We ran GGA-PBE on a Ga dopant on a Zn site (GaZn) (site 4 of 5) in MnZn5O6 (P3m1) (6.67% Ga) and found that its M_tot per cell is 14.96 μ_B and its max. atomic spin moment ms is 3.917 μ_B.